{"compound": "adsorbate-free Co(0001)", "system": "band of the umbrella of CH3 bonded to C (one mode per cell) at the reacting site after the step EtSH → SEt* + H* (EtSH dissociates at a bond to H), simulation cell of 0.8 nm²", "method": "rev-vdW-DF2", "remark": "not checked against measurements; the product may have lower forms", "IR intensity per cell with the field normal to the surface [km/mol]": 0.4}
{"compound": "solid Fe(C10H14N)2 (C10H14N has SMILES c1cc[c-](CN2CCCC2)c1)", "system": "molecular crystal, space group Pbcn, 4 formula units per primitive cell", "method": "r2SCAN-D4//rev-vdW-DF2", "remark": "the same calculation in rev-vdW-DF2 missed its lab check on differences between like compounds", "ΔE_sub (static, no vibrations) [kJ mol⁻¹]": 137.6, "subl. enthalpy (298 K, ΔE_static − 2RT approximation) [kJ mol⁻¹]": 132.6, "D4 vdW part of the vibrationless sublimation energy [kJ mol⁻¹]": 89.4}
{"compound": "*CH3CHOH → *CH3CHO + *H over Ni(111)", "method": "RPBE//rev-vdW-DF2", "remark": "not checked against measurements", "Δ_rE for separately adsorbed species [eV]": -0.32}
{"compound": "an extra Cl atom in amorphous Ru80P20", "system": "in one cell, at the most stable site, with nearby atoms Ru 2.30, Ru 2.30, Ru 2.37, Ru 2.37, Ru 2.59, Ru 2.93 Å away, without zero-point energy", "method": "PBEsol on rescaled r2SCAN geometries", "remark": "not checked against measurements; a learned potential made the glass", "dissolution energy per atom from gaseous Cl2 at the most stable site [eV]": 1.74}
{"compound": "bixbyite In2O3", "space_group": "Ia-3", "system": "interstitial F next to interstitial H, net spin 1 μB at charge +1 and 0 μB at charge 0", "method": "HSE", "remark": "such values missed their lab check", "ħΩ (charge +1, +1/0 configuration coordinate) [meV]": 22, "ΔE_rel at q = 0, initial geometry q = +1 [eV]": 1.01, "Huang–Rhys factor on the q = 0 potential energy surface, starting from the q = +1 structure": 33, "ħΩ (charge 0, +1/0 configuration coordinate) [meV]": 27, "spectral width of the emission at T = 0 K (e⁻ capture, initial q = +1) [eV]": 0.47}
{"compound": "reaction MoCl4(gas) + 4 SiH3N(CH3)2(gas) ⟶ MoSi2(solid) + 4 CH3NCH2(gas) + 2 SiCl2(gas) + 8 H2(gas)", "method": "optB88-vdW//rev-vdW-DF2", "remark": "this method missed its lab check, putting depositions too far uphill", "reaction energy (electronic) [eV]": 4.81, "Gibbs free energy of reaction at 200 °C and 1 bar partial pressure of each gas [eV]": -1.51, "Gibbs free energy of reaction at 300 °C and 1 bar partial pressure of each gas [eV]": -2.61, "Gibbs free energy of reaction at 400 °C and 1 bar partial pressure of each gas [eV]": -3.72}
{"compound": "reaction HBr* → Br* + H* on Si/Ti-terminated C54-TiSi2(131) (axes a < b < c)", "method": "optB88-vdW//rev-vdW-DF2", "remark": "not checked against measurements", "Δ_rE for separately adsorbed species [eV]": -1.70}
{"compound": "H3O⁺-assisted hydrolytic cleavage of the Ge–O linkage of Ge(OH)3-OSiH3 (a molecular model of SiGe oxide) in water", "system": "2 added explicit waters, c(etchant) = 1 mol/L, along the associative path", "method": "LC-ωPBE-D3(BJ)/SMD//B3LYP-D4", "remark": "this method missed its lab check; the change with temperature is unreliable; probably too high, as the hydronium must stay beside the bond", "common logarithm of the transition-state theory (TST) rate per bond per second in 1 molar etchant at 80 °C": 2.1, "common logarithm of the transition-state theory (TST) rate per bond per second in 1 molar etchant at 160 °C": 2.3}
{"compound": "zinc-blende InP", "space_group": "F-43m", "system": "Sr on In's site, charge -1", "method": "GGA-PBEsol", "on-site IFC of Sr (isotropic) [eV/Å²]": 6.9}
{"compound": "amorphous phase of In-Ga-Zn-O with 1:2:1 cation stoichiometry", "system": "In atom (bonded to 4 O; to 5 O without the defect; 2.87 Å from the defect) at an O vacancy (charge 0; the missing O was bonded to 1 In, 1 Ga and 1 Zn; nearest metals Ga at 1.7 Å, Zn at 1.7 Å, In at 2.9 Å, Ga at 3.1 Å and Ga at 3.2 Å)", "method": "LAK on r2SCAN geometries", "remark": "such values missed their lab check, which had only other elements; a learned potential made the glass; includes a lasting rearrangement of the glass; the sign means little, as η is near 1", "indium-115 quadrupolar coupling C_Q [MHz]": 173}
{"compound": "inward diffusion of N at the Mo(100) surface", "system": "1.3 N atoms/nm², from its most stable site up to 2.15 Å deep to that 2.15 to 4.3 Å deep", "method": "rev-vdW-DF2 + harmonic transition-state theory", "remark": "this method missed its lab check; run without spin, though it may be magnetic", "log10 k (k in s⁻¹) at 200 °C": -3.5, "log10 k (k in s⁻¹) at 300 °C": -0.6, "log10 k (k in s⁻¹) at 400 °C": 1.4}
{"compound": "gas-phase abstraction Rh(MeCp)(chd) + Br → Rh(cyclo[C(CH2)CHCHCHCH])(chd) + HBr", "system": "chd: 1,3-cyclohexadiene", "method": "transition-state theory with Eckart tunneling on ωB97M-V//ωB97X-D3(BJ)", "remark": "not checked against measurements", "log10 of the high-pressure-limit rate constant (cm³ molecule⁻¹ s⁻¹) at 100 °C": -14.0, "log10 of the high-pressure-limit rate constant (cm³ molecule⁻¹ s⁻¹) at 200 °C": -13.8, "log10 of the high-pressure-limit rate constant (cm³ molecule⁻¹ s⁻¹) at 300 °C": -13.6, "log10 of the high-pressure-limit rate constant (cm³ molecule⁻¹ s⁻¹) at 400 °C": -13.5}
{"compound": "rutile stannic oxide", "system": "substitutional vanadium on the Sn site, charge 0, spin 1/2, about D2h symmetry, nucleus: Sn with 6 O at 2.05 to 2.08 Å, 3.17 Å from the atom with the most spin, mean of 2 alike", "method": "PBEsol on HSE06 geometries", "remark": "the isotropic part lacks core polarization", "isotropic ¹¹⁹Sn hyperfine coupling constant A_iso [MHz]": -1355, "anisotropic ¹¹⁹Sn hyperfine coupling constant b (A∥ = a + 2b) [MHz]": -6.45}
{"compound": "bare β-Si3N4 (0001) surface", "system": "O atom (in C12H9Co2O6; bonded to C; one of 3 alike) of reacted dicobalt hexacarbonyl tert-butylacetylene (split into C12H9Co2O6 (on N and Si) and H (on N)), coverage 0.67 × 10¹⁴ cm⁻²", "method": "HSE06 ΔSCF on r2SCAN+rVV10 geometries", "remark": "its lab check passed, but had no case like this; the surface is metastable, as it has a lower form; other products may be lower; less sure, as electrons probably drifted into a level that the hole pulls down", "binding energy E_b of the oxygen 1s level with respect to the vacuum level of the surface without adsorbates (calibrated to one measured line) [eV]": 538.46}
{"compound": "amorphous In-Ga-Zn oxide (In:Ga:Zn = 3:2:1)", "system": "In atom (bonded to 5 O; to 6 O without the defect; 3.05 Å from the defect) at an O vacancy holding two H (charge 0; as two H on metals; the missing O was bonded to 2 In, 1 Ga and 1 Zn; nearest metals Zn at 1.7 Å, Ga at 2.0 Å, In at 2.8 Å, In at 2.8 Å and In at 3.2 Å)", "method": "HSE06 on r2SCAN geometries", "remark": "such values missed their lab check, which had only other elements; a learned potential made the glass; includes a lasting rearrangement of the glass", "indium-115 quadrupolar coupling C_Q [MHz]": 331}
{"compound": "A-type lanthana", "system": "substitutional F on the O site neighboring a vacant La site, charge -3, spin 1/2, on the O site with 4 La at a mean 2.39 Å, about Cs symmetry, nucleus: La with 6 O at 2.38 to 2.73 Å and 1 F at 2.48 Å, with the most spin, mean of 2 alike", "method": "DD-PBE0 on HSE06 geometries", "Voronoi spin population of the atom [electrons]": 0.080}